Simulation summary

With DFT-HSE06, we obtain for YSc$_3$O$_6$ (Pmn2$_1$, No. 31) a calculated band-gap energy of 4.28 eV.
With PBEsol+SOC, we obtain for the (10-10) surface of URhIn (P-62m) (6.2 Å film) (remark: doubtful) a mean density of states in a window of roughly ±0.2 eV centred on E$_F$ of 2.104 states/eV per atom.
Calculations on a neutral missing Ge atom (site 1 of 12) in SnGe$_6$Si (Cm, No. 8) (32-atom host supercell) with DFT-r2SCAN yield a mean density of states in a window of roughly ±0.4 eV centred on E$_F$ of 0.148 states/eV per atom.
With SevenNet-0 (machine-learned potential), we obtain for TiCo$_3$Ni$_5$ (Imm2, No. 44) a v$_t$ (polycrystal) of 2.791 km/s and a Debye temperature from elastic constants of 417.6 K.
With MS1, we obtain for a neutral Sb-on-S antisite in Pd3Sb2S2 (I213) (28-atom cell, from the pure elements) a ΔE$_f$ of 0.52 eV.
With SG4, we obtain for a (100)-oriented film of YZnSn$_2$ (approximately 9 Å thick, with Ge on the outermost Sn sites) a mean density of states in a window of roughly ±0.2 eV centred on E$_F$ of 0.469 states/eV per atom.
Calculations on La$_6$NiSn$_2$ (P31m, No. 157) with DFT-r2SCAN yield an a of 8.460 Å and a c lattice constant of 4.514 Å.
Calculations on Ba2CuAg3O4 (C2/m) with DFT-PBEsol yield a calculated band-gap energy of 1.71 eV.